Compound  Space group  System  Theory  Spin population summed over all Mg atoms [electrons]  Spin population summed over all O atoms [electrons]  Spin population summed over all Tc atoms [electrons]
MgO  Fm-3m  Tc on Mg's site, charge +2, spin 3/2, about Oh symmetry  r2SCAN on HSE06 geometries  0.03  0.66  2.31